First-principles data

the reaction SiH2F* → SiH2* + F* on Si-terminated Mo5Si3(110) / harmonic transition-state theory on rev-vdW-DF2 (remark: this method missed its lab check on barriers) / log10 k_f(200 °C) in s⁻¹ 0.7 / log10 k_f(300 °C) in s⁻¹ 2.7 / log10 k_f(400 °C) in s⁻¹ 4.2 / log10 of the backward rate constant in site⁻¹ s⁻¹ at 300 °C and unit coverages 7.2
decomposition of adsorbed Ti(CH₃)(NH₂)Cl₃ to adsorbed Ti(CH₃)Cl₃ and adsorbed NH₂ on N/Ti-terminated TiN(100) / harmonic transition-state theory on r2SCAN+rVV10//rev-vdW-DF2 (remark: the same calculation in rev-vdW-DF2 missed its lab check on barriers) / log10 k_f(200 °C) in s⁻¹ -0.7 / log10 k_f(300 °C) in s⁻¹ 1.6 / log10 k_f(400 °C) in s⁻¹ 3.2 / log10 of the backward rate constant in site⁻¹ s⁻¹ at 300 °C and unit coverages 3.0